HfSn₃S₄Se₄ (P1, #1), Br dopant on a S site (Br_S) (site 1 of 3), 1 out of 12 by PET-MAD-S 1.6 (machine-learned potential) (remark: doubtful: it includes the strain energy of another functional's geometry) → substitution energy E_sub -0.66 eV
Rh2In2Sn (P4/mbm) by DFT-PBEsol → cell volume per atom 18.3 A^3/atom
hafnium digermanide (C2/c, #15), Sb dopant on a Ge site (Sb_Ge) (8-fold site), 1 out of 20 by DFT-PBEsol → DOS within ~0.4 eV of EF 0.320 states/eV per atom
Sr3LaAg2Zn2 (Cm) by DFT-HSE06 → cell volume per atom 31.5 A^3/atom